When GeSb$_2$Se$_2$Te$_2$ (space group R3m, No. 160) ((0001) plane strained biaxially by +0.8%) is calculated with rev-vdW-DF2 (remark: doubtful: the gap is so narrow that the bands may be crossed or inverted), the computed minimum direct band gap is 0.127 eV.

We ran DFT-PBEsol on Au$_2$CuIn$_3$Sn$_6$ (space group P3m1, No. 156) ((0001) plane strained biaxially by +0.8%) (remark: doubtful) and found that its energy relative to the unstrained structure is 0.604 meV/atom.